Computed values

1. SnCuInAg (Pm, monoclinic), (001) biaxial strain, ε = -2.4%: PET-MAD-S 1.6 (machine-learned potential) volume 19.6 Å³ per atom
2. Mo2W3TaN6 (P3m1, trigonal), (0001) biaxial strain, ε = -1.6%: DFT (PBEsol) volume 9.9 Å³ per atom